Task: estimate the DFT-PBEsol result for Cu2Ge4SbAs5 (Cm).
Answer: cell volume per atom 22.8 Å3/atom

Q: What does DFT-PBEsol give for KNaCaSn (#216)?
A: The C44 is 18.67 GPa, the isotropic Poisson ratio (VRH) is 0.207, the longitudinal wave speed cL in a polycrystal is 3.790 km s⁻¹, the polycrystalline transverse sound velocity is 2.303 km s⁻¹ and the Debye temperature (elastic) is 244.0 K.

Q: What does DFT-r2SCAN give for NaLiCuPS₄ (#82)?
A: The wavenumber of the lowest-lying optical phonon at the Brillouin zone centre (negative if imaginary) is 73.69 1/cm, the mean clamped-ion dielectric constant is 5.062, the long-wavelength index of refraction (isotropic average) is 2.250 and the birefringence Δn (ne − no) is 0.012.

Task: estimate the DFT-PBEsol result for WPtNi (#129) (remark: without LO-TO splitting).
Answer: ω_max(Γ) 251 1/cm

Q: What does PBEsol+DMFT give for Nb3CN2 (Amm2)?
A: The largest screened d-shell local moment in the paramagnetic phase is 0.042 Bohr magnetons, the largest unscreened (instantaneous) d-shell local moment is 1.630 Bohr magnetons and the quasiparticle mass renormalization is 1.064.

Task: estimate the PET-OMAD-S (machine-learned potential) result for LaNiSiN (#129) (remark: without LO-TO splitting).
Answer: ω_max(Γ) 785 1/cm

Q: What does DFT-PBEsol give for Co₂PdAl₃ (#123)?
A: The heat of formation is -0.69 eV/atom.

Task: estimate the rVV10 result for ZnPbBr₄ (#10).
Answer: frequency of the highest optical mode at Γ in the computed cell 155.0 1/cm

Q: What does DFT-PBEsol give for LaInF₆ (#225) (+2% biaxial strain in (001), no Poisson relaxation)?
A: The wavenumber of the lowest-lying optical phonon at the Brillouin zone centre (negative if imaginary) is 59.37 1/cm, the mean clamped-ion dielectric constant is 2.070, the long-wavelength index of refraction (isotropic average) is 1.439 and the birefringence Δn (ne − no) is -0.001.

Task: estimate the PBEsol+DMFT result for Rh7Al (Fm-3m).
Answer: largest screened d-shell local moment in the paramagnetic phase 0.116 Bohr magnetons, largest unscreened (instantaneous) d-shell local moment 1.344 Bohr magnetons and quasiparticle mass renormalization 1.205

When unstrained BeS (F-43m) is measured, the band gap is 5.5 eV.
Q: What does DFT-PBEsol give for beryllium monosulfide (#136) (uniaxial strain ε = +0.5% along [001])?
A: The calculated bandgap is 3.10 eV.

Q: What does GAM give for ScCoIr₂B₂ (#66) (+1% isotropic strain within the (010) plane)?
A: The density of states N(E) averaged over approximately EF ± 0.4 eV is 0.497 states/eV per atom, the strain-induced change in total energy is 3.077 meV per atom and the average in-plane stress (σxx + σyy)/2 (tensile > 0) is 4.281 GPa.